| formula | symmetry | theory | atomic volume [A^3/atom] |
|---|---|---|---|
| Ta2V2Si4SbP3 | I4mm, tetragonal | HISS | 14.6 |